Q: What does r2SCAN+rVV10 give for single Cd atom on free-standing monolayer 1H-MoSe2 with a V_MoSe3 vacancy complex (one Mo and three neighbouring Se, cut from the upper face) (where it lands from above) (remark: this method missed its lab check)?
A: The height above the mid-plane of the sheet is 0.82 angstrom.

Task: estimate the r2SCAN+rVV10 result for single Zn atom on Te-deficient freestanding monolayer 1H-MoTe2, one Te atom removed from the top surface (where it lands from below) (remark: this method missed its lab check).
Answer: height above the mid-plane of the sheet -4.60 angstrom

Q: What does r2SCAN+rVV10 give for isolated Ga atom on free-standing monolayer octahedral (1T) PtSe2 with one Pt site vacant (at the transition state for passing through)?
A: The height above the mid-plane of the sheet is 2.66 angstrom, the Bader effective charge of Ga, positive for electron loss is 0.68 e, the atomic moment of gallium by Hirshfeld analysis is 0.02 Bohr magnetons, the total magnetic moment is 1 Bohr magnetons, the minimum Ga–Se separation is 2.52 angstrom and the ΔE_def(sheet) is 0.56 eV.

Q: What does r2SCAN+rVV10 give for single Cd atom on Te-deficient freestanding monolayer 1H-MoTe2, one Te atom removed from the top surface (at the transition state for passing through)?
A: The height above the mid-plane of the sheet is -2.68 angstrom, the Bader effective charge of Cd, positive for electron loss is 0.46 e, the atomic moment of cadmium by Hirshfeld analysis is 0.01 Bohr magnetons, the total magnetic moment is 0.0 Bohr magnetons, the minimum Cd–Te separation is 2.63 angstrom and the ΔE_def(sheet) is 2.92 eV.

Task: estimate the r2SCAN+rVV10 result for single Br atom on free-standing 1L h-BN with a 5-7-7-5 Stone–Wales defect (the relaxed defect's two sides differ, and one is called the upper, where it lands from below) (remark: bonds of the sheet break open; new bonds form within the sheet; the atom heals the defect).
Answer: height above the sheet's mid-plane -2.74 angstrom, Bader net charge Q_Br -0.23 e, μ_Br (PAW sphere) 0.50 Bohr magnetons, nearest-neighbor distance from guest Br to sheet N 2.71 angstrom, largest atomic shift in the 2D host lattice 1.04 angstrom and total spin magnetic moment 1 Bohr magnetons

Task: estimate the rev-vdW-DF2 result for one Pb atom on free-standing monolayer 1H-TaS2 with O in place of one S of the upper face (where it lands from above) (remark: the same calculation in r2SCAN+rVV10 missed its lab check).
Answer: height above the mid-plane of the sheet 3.09 angstrom

Task: estimate the r2SCAN+rVV10 result for lone lead atom on a free-standing one-layer 1H-WSe2 membrane with a top-side Se vacancy dimer (where it lands from below) (remark: this method missed its lab check).
Answer: height above the mid-plane of the sheet -3.99 angstrom